Simulation summary

Calculations on CsB4O6 in P-3, trigonal with r2SCAN yield a density of 2.99 g/cm³, an energy above competing phases of 102 meV/atom and a cohesive energy of 6.28 eV/atom.